{"compound": "Sr12Au5N2", "space_group": "C2/m", "method": "r2SCAN", "mean Bader charge (Sr) [e]": 1.23, "mean Bader charge (Au) [e]": -2.14, "mean Bader charge (N) [e]": -2.06}
{"compound": "La₇SbP₅", "space_group": "Cmcm, no. 63", "method": "r2SCAN+rVV10", "mean Bader charge (La) [e]": 1.54, "mean Bader charge (Sb) [e]": -1.75, "mean Bader charge (P) [e]": -1.80}